{"formula": "Ag₂MnGeS₄", "sg": "I4̄", "case": "up-up-down magnetic order", "xc": "hybrid DFT (HSE06)", "calculated band gap [eV]": 2.16}
{"formula": "NbW₃S₄Se₄", "sg": "Imm2", "case": "uniaxial strain ∥ [001]: +2%", "xc": "HSE06+D3(BJ)", "calculated band gap [eV]": 0.00}